First-principles data

formula	symmetry	method	remark	energy of mixing ΔE_mix (reference states: Nb₂TaAu₂ and Zr₂TaAu₂, both in space group I4/mmm) [meV atom⁻¹]
Zr₃NbTa₂Au₄	Amm2	r2SCAN+SOC	doubtful: it includes the strain energy of another functional's geometry	-0.420